According to WC, MoZn₄ (Im-3m) (remark: without LO-TO splitting) has an ω_max(Γ) of 319 cm⁻¹.
According to r²SCAN, NiZnGa (P42/mmc) has an E_form of -0.28 eV/atom.